First-principles data

PBEsol + non-self-consistent spin-orbit coupling on rescaled r2SCAN geometries run on WSi₂ in I4/mmm, tetragonal, self-supporting film (orientation (110), thickness 0.68 nm), number of atomic layers: 3, T: 300 K, transport axis: [11̄1̄] (remark: not checked against measurements) finished: ballistic conductance per unit width at E − E_F = -0.2 eV = 8.36 G₀/nm, ballistic conductance per unit width at E − E_F = -0.1 eV = 8.14 G₀/nm, ballistic conductance per unit width at E − E_F = +0.1 eV = 4.55 G₀/nm, ballistic conductance per unit width at E − E_F = +0.2 eV = 3.53 G₀/nm
r2SCAN+rVV10 run on polar orthorhombic (Pca21) Hf0.5Zr0.5O2 with Al on 12.5% of the cation sites, Ge on 6.25% of the cation sites and compensating vacancies on 3.12% of the O sites, stress-free, one quasi-random Hf13Zr13Al4Ge2O62 cell, single domain, axis 1 the long one and 3 along the polarization as counted from fluorite (remark: not checked against measurements; the polar phase is strongly distorted) finished: C44 = 74 GPa, C55 = 43 GPa, C66 = 87 GPa
r2SCAN + T-matrix and Boltzmann transport run on diamond (C), substitutional lanthanum atom, defects of charge +1, ignoring scattering from mobile carriers (remark: this method missed its lab check on dopants that give free carriers) finished: defect concentration for a 10% reduction in lattice thermal conductivity at 300 K = 8.6e+17 cm⁻³, defect concentration for a 50% reduction in lattice thermal conductivity at 300 K = 1.2e+19 cm⁻³
HSE06 ΔSCF on r2SCAN+rVV10 geometries run on amorphous HfO₂ bearing 6.7 OH groups per square nanometer, surface Hf atom (bonded to 6 O, and to F of the adsorbate; 3.1 Å below the adsorbate-free surface's top heavy atom) beside intact adsorbed SiF4, surface coverage 0.84 nm⁻² (remark: its lab check passed, but had no case like this; one small patch, and a learned potential made the glass; its calibration, in a metal, may not carry over; less sure for a transition metal in a compound) finished: Hf 4f7/2 core-electron binding energy (CEBE) from the adsorbate-free substrate's vacuum level on a scale anchored to one measured line = 21.27 eV
GGA-PBEsol run on a 3-atom Mo cluster on bare RuO2(110), lowest heaped or upright form (remark: the slab's magnetism may be an artefact) finished: minimum intra-cluster Mo-Mo bond length = 2.27 Å, d_min to surface O = 1.96 Å, cluster charge by Bader (QTAIM) partitioning = 2.45 e, net spin magnetization of the cluster by Hirshfeld partitioning = 0.0 Bohr magnetons, E_adh (vs. isolated cluster at its as-adsorbed geometry, positive if bound) = 10.60 eV
PBE0-D3(BJ)//ωB97X-D3(BJ) run on gas-phase dissociation In(NMe3) → In + NMe3 (remark: not checked against measurements) finished: bond dissociation energy (BDE) at 0 K = 0.41 eV
r2SCAN+rVV10 run on trimethyl(pyrrolidino)silane adsorbed on amorphous Si2N2O with 1.7 NH2, 3.4 OH and 3.4 NH per nm², intact molecule, surface coverage 0.85 nm^-2 (remark: one small patch, and a learned potential made the glass; the surface is metastable, as it has a lower form) finished: adsorption-induced deformation energy of the surface = 0.04 eV, adsorbate preparation energy = 0.04 eV, interaction energy between the distorted adsorbate and distorted surface = -0.97 eV, nonlocal dispersion contribution to the adsorption energy = -0.51 eV
HSE06 hybrid DFT run on c-In₂O₃, silicon dopant on an indium site, at the 8a Wyckoff position, CN = 6 (O), d_avg = 2.18 Å, Δμ_i = 0 for all exchanged species, referenced to the pure elements (remark: not checked against measurements) finished: defect formation energy E^f for a mid-gap Fermi level = -3.11 eV, q minimizing the formation energy E_f(q) at E_F = E_g/2 above the VBM = 1 e, formation energy at the VBM for charge state +1 = -4.41 eV
LAK with a full core hole on r2SCAN geometries run on amorphous multicomponent oxide with In, Ga and Zn cations in a mole ratio of 3:1:1, O atom (neighbours Ga at 1.83 Å (which has 4 O), Zn at 2.02 Å (4 O), In at 2.22 Å (5 O), In at 2.41 Å (6 O); 3.08 Å from the defect) at an O vacancy (charge +2; the missing O was bonded to 2 In, 1 Ga and 1 Zn; nearest metals Zn at 2.1 Å, In at 2.5 Å, In at 2.5 Å, Ga at 2.7 Å and In at 3.5 Å), spectrum broadened by 1 eV, photon energies calibrated using the experimental ZnO peak (remark: such values missed their lab check; a learned potential made the glass; includes a lasting rearrangement of the glass) finished: O K-edge absorption onset at a cross section of 0.25 Mb = 532.07 eV, center of gravity of the O K-edge absorption from 528 to 548 eV = 538.35 eV, O K-edge XAS peak position (1st of 2 peaks) = 534.7 eV, hν at the 2nd of 2 O K-edge absorption maxima = 541.8 eV
r2SCAN meta-GGA run on oxygen vacancy, amorphous InGaZnO₄, 3 K/ps cooling, mean for oxygen sites bound to 4 In (remark: a learned potential made the glass; not checked against measurements) finished: ΔE_site relative to the average oxygen site (charge +2) = 0.00 eV
scalar-relativistic r2SCAN run on isolated neutral P–Co atom pair, in the lowest electronic state located finished: energy of the next electron configuration found above the lowest at 1.2 Å separation = 0.08 eV, energy of the next electron configuration found above the lowest at 1.3 Å separation = 0.31 eV, energy of the next electron configuration found above the lowest at 1.4 Å separation = 0.31 eV, energy of the next electron configuration found above the lowest at 1.5 Å separation = 0.12 eV, energy of the next electron configuration found above the lowest at 1.6 Å separation = 0.01 eV, energy of the next electron configuration found above the lowest at 1.8 Å separation = 0.02 eV
HSE06 hybrid DFT run on Al on Hf's site in a stack of monoclinic HfO2(010) between Mo(110) electrodes with 5.6 more O per nm², 3.3 Å from the electrode's outer plane at interface 1, in the monoclinic HfO2, at a site bonded to 7 O, 9.4×10¹³ per cm² (remark: one site in one model; includes another atom's leaving its site) finished: electron transfer to the electrode from the defect (QTAIM/Bader), number of electrons = -0.53, Bader charge of the Al atom = 2.57 e